* VMo (Pm-3m): r²SCAN+rVV10 electronic density of states near the Fermi level (within about 0.2 eV) 0.681 states/eV per atom, mean Fermi speed 6.656 10⁵ m/s
* (110)-oriented Ta4WRu surface (P4/mmm), 4.5 Å thick film: MS-B86bl electronic density of states near the Fermi level (within about 0.2 eV) 1.366 states/eV per atom
* Y2ScZn (P4mm): DFT (LDA) electronic density of states near the Fermi level (within about 0.2 eV) 1.317 states/eV per atom, mean Fermi speed 2.041 10⁵ m/s
* (100)-oriented WAl surface (P4/nmm), 13.0 Å thick film: DFT-PBEsol electronic density of states near the Fermi level (within about 0.2 eV) 0.535 states/eV per atom
* (001)-oriented AgAuTe surface (C2/m), 22.2 Å thick film: DFT (LDA) electronic density of states near the Fermi level (within about 0.2 eV) 0.172 states/eV per atom
* Sc3PtZn3Si2 (P-62m), (10-10) surface, 22.5 Å film: DFT-PBEsol electronic density of states near the Fermi level (within about 0.2 eV) 0.411 states/eV per atom
* BaPt2As2 (I4/mmm), (100) surface, 6.7 Å film: HSEsol (remark: doubtful) electronic density of states near the Fermi level (within about 0.2 eV) 0.363 states/eV per atom
* Sc4FeZn3 (P4/mmm), (110) surface, 9.1 Å film: DFT-r2SCAN electronic density of states near the Fermi level (within about 0.2 eV) 0.811 states/eV per atom, spin polarization P close to the Fermi level -25.09 %, maximum spin magnetic moment on a single atom 2.826 μ_B
* (001)-oriented Ti5Ru6Al surface (Immm), 6.4 Å thick film: DFT-r2SCAN electronic density of states near the Fermi level (within about 0.2 eV) 0.710 states/eV per atom
* (10-10)-oriented Sr2Mg6Zn3 surface (P-62m), 7.4 Å thick film: DFT-r2SCAN electronic density of states near the Fermi level (within about 0.2 eV) 0.786 states/eV per atom
* (001)-oriented Mg2YPd surface (Cmcm), 16.5 Å thick film: mBEEF electronic density of states near the Fermi level (within about 0.2 eV) 0.500 states/eV per atom
* (100)-oriented Mg7In2Ga2 surface (C2/m), 10.3 Å thick film: DFT-HSE06 (remark: doubtful) electronic density of states near the Fermi level (within about 0.2 eV) 0.357 states/eV per atom